Calculated properties

DFT-HSE06 run on an N dangling bond (backed by two Si and one Ga) with Se in place of the N near the interface of Si3N4 on the polar faces of Al0.25Ga0.75N, 1.4 Å into the amorphous Si3N4 from interface 1, the metal face, (0001), of Al0.25Ga0.75N against Si3N4 (remark: one site in one model) finished: integrated spin density in charge state +1 = 1 μB, nearest-neighbor distance of the Se atom, to Si, charge state +1 = 2.264 Å, IAO partial charge on Se (charge state +1) = -0.08 e, largest atomic Hirshfeld spin population, on N, charge state +1 = 0.62 μB
ωB97X-D3(BJ) run on gaseous InCl2(iPr-amd), name: dichloro(N,N'-diisopropylacetamidinato)indium finished: net Hirshfeld charge on the In atom = 0.57 e, Hirshfeld charge per Cl atom = -0.29 e, Hirshfeld partial charge of the N,N'-diisopropylacetamidinate (amd) ligand = 0.02 e
LAK on r²SCAN geometries run on amorphous In-Ga-Zn oxide (In:Ga:Zn = 5:1:6), H atom (neighbours Zn at 1.66 Å (which has 3 O), Zn at 1.79 Å (4 O); nearest O at 2.59 and 2.77 Å) at interstitial H (charge -1; as H on metal; nearest metals Zn at 1.7 Å, Zn at 1.8 Å, Zn at 2.9 Å, Zn at 2.9 Å and In at 3.1 Å) (remark: such values missed their lab check, which had only other elements; a learned potential made the glass; usually not the lowest form at this charge) finished: ²H quadrupole coupling C_Q (eQV_zz/h) = 0.060 MHz, electric field gradient asymmetry parameter = 0.30
LAK ΔSCF on r²SCAN geometries run on amorphous In-Ga-Zn oxide (In:Ga:Zn = 1:3:6), O atom (neighbours Ga at 1.87 Å (which has 4 O), Zn at 1.99 Å (4 O), Zn at 2.02 Å (4 O), Zn at 2.26 Å (3 O); 3.45 Å from the defect) at an O vacancy (charge 0; the missing O was bonded to 4 Zn; nearest metals Zn at 1.6 Å, Zn at 1.8 Å, Zn at 1.8 Å, Zn at 2.9 Å and Zn at 3.1 Å) (remark: not checked against measurements; a learned potential made the glass) finished: ΔEB(O 1s) with respect to the pristine-film O average = -0.03 eV
HSE06 on r²SCAN geometries run on amorphous ternary oxide containing gallium and zinc in a mole ratio of 5 to 1, O atom (bonded to 2 Ga and 1 Zn; 2.84 Å from the defect) at an O vacancy holding two H (charge 0; as two H on metals; the missing O was bonded to 3 Ga; nearest metals Ga at 1.8 Å, Ga at 2.1 Å, Ga at 2.2 Å, Ga at 3.1 Å and Zn at 3.4 Å) (remark: such values missed their lab check; a learned potential made the glass) finished: ¹⁷O quadrupolar coupling constant C_Q = 4.69 MHz
DFT-r2SCAN run on monoclinic Ga₂O₃, lead atom occupying a gallium lattice site, on the Ga site with 6 O neighbours at a mean 2.00 Å, net spin 0 μB at charge +1 and 1 μB at charge 0 (remark: one charge is never the lowest (negative U); the host also self-traps holes; such values missed their lab check) finished: emission linewidth at 0 K for hole capture by the 0 charge state = 0.53 eV
DFT-HSE06 run on Ga dangling bond (backed by two As and one O) with Si in place of the Ga near the interface of Al2O3 on Ga-terminated GaAs(001), 0.7 Å into the GaAs from interface 1, the upper cation-terminated (001) face of GaAs against Al2O3 (remark: one site in one model; one charge is only metastable; this method missed its lab check) finished: E(0/-1) − EV, with EV of GaAs = 2.43 eV
PBEsol on r²SCAN geometries run on ZrSi2 (space group Cmcm), neutral Si vacancy, rich limits set by the pure elements or spontaneous vacancies, ignoring other compounds (remark: not checked against measurements) finished: E_f (Zr-rich) = 0.04 eV, E_f (Si-rich) = 1.18 eV
PBEsol on HSE06 geometries run on rutile SnO₂ (space group #136), molybdenum atom occupying a tin lattice site, charge 0, spin 1, about C2h symmetry, nucleus: Sn with 6 O at 2.06 to 2.09 Å, 3.72 Å from the atom with the most spin, mean of 4 alike (remark: not a gapped ground state in this method; the isotropic part lacks core polarization) finished: Fermi contact term of the ¹¹⁹Sn hyperfine interaction = -241 MHz, anisotropic ¹¹⁹Sn hyperfine coupling constant b (A∥ = a + 2b) = -2.55 MHz
ωB97X-D3(BJ) run on transition state of the gas-phase protolysis MoCp2Cl2 + N2H4 → Mo(NH2NH)CpCl2 + CpH, singlet path finished: forming H–C bond length = 1.37 Å, H–C Mayer bond order (forming bond) = 0.54
HSE06 on r²SCAN+rVV10 geometries run on bilayer of boron phosphide on MoSSe (S-Mo-Se from the bottom) in AbA Cb stacking, sites lettered from the bottom, anions in capitals, strained to a common lattice (remark: not checked against measurements) finished: calculated energy gap = 1.16 eV
RPBE at r²SCAN's lattice run on hexagonal La2O3 (space group P-3m1), Ge on La's site next to Si on La's site, charge 0, C1 but nearly Cs symmetry finished: ⟨d(Si–O)⟩ over 4 O neighbors of the defect Si = 1.670 Å
DFT-HSE06 run on baddeleyite (ZrO₂), bismuth atom occupying a zirconium lattice site, charge 0, spin 1/2, about C1 symmetry, nucleus: O with 2 Zr at 2.05 to 2.14 Å and 1 Bi at 2.13 Å, 2.13 Å from the atom with the most spin (remark: this charge is never the stable one) finished: smallest-magnitude principal value of the ¹⁷O hyperfine tensor = -28.3 MHz, oxygen-17 hyperfine interaction tensor eigenvalue with the middle absolute value = -28.5 MHz, largest-magnitude principal value of the ¹⁷O hyperfine tensor = -83.5 MHz, A_iso^core(¹⁷O) = 15.1 MHz
LAK on r²SCAN geometries run on amorphous InGaZnO₄ quenched at 270 K/ps, O atom (bonded to 2 In and 2 Zn; 3.48 Å from the defect) at interstitial H (charge +1; as a hydroxyl; nearest metals Zn at 2.6 Å, In at 2.6 Å, In at 2.7 Å, Zn at 2.9 Å and Ga at 3.2 Å) (remark: such values missed their lab check; a learned potential made the glass; includes a lasting rearrangement of the glass) finished: ¹⁷O quadrupolar coupling constant C_Q = 2.67 MHz
rev-vdW-DF2//r²SCAN+rVV10 run on Si₀.₅Ge₀.₅(100) 2×1 with a single F bonded to each dimer atom, etch step (*Si)2(*SiF)GeF + HF(g) → (*Si)2GeF2 + *SiHF (HF breaking the Ge-Si dimer bond), at a site where one Ge atom starts bonded to F at 1.74, Si at 2.40, Si at 2.41, Si at 2.46 Å, 1.22 nm² cell (remark: not checked against measurements; one random arrangement of the alloy) finished: adsorption energy before reaction (negative if bound) = -0.49 eV
DFT-PBEsol run on Si/C co-doped Al₀.₆₇Sc₀.₃₃N (2.08% Si on metal sites, 2.08% C on anion sites) constrained to the flat-layered hexagonal geometry, stress-free, one quasi-random Al31Sc16SiCN47 cell (remark: not checked against measurements) finished: unit-cell dimension a = 3.429 Å, unit-cell parameter c = 4.286 Å